Computed values

| crystal | case | theory | remark | reactive adsorption energy from the gas (negative if exothermic) [eV] |
|---|---|---|---|---|
| adsorbed SiH2 on Si(111):H with every surface Si site bearing one H | coverage 0.87 per nm², reacted: SiH3 (with H from the surface, on Si) | r²SCAN+rVV10 | not checked against measurements | -3.01 |